rev-vdW-DF2 gives Pb6SSe2Te3 [Pmm2] (remark: doubtful: the cell and its end members may not have kept one structure) an enthalpy of mixing ΔH_mix from the Pmmm end members Pb2TeSe and Pb2TeS of 3.32 meV per atom.